Calculated properties

Task: estimate the GGA-PBEsol result for TiCoNiAl (F-43m).
Answer: bulk elastic modulus 190 GPa

Q: What does r²SCAN give for Rh2Ru (No. 71)?
A: The room-temperature resistivity is 8.0 micro-ohm cm.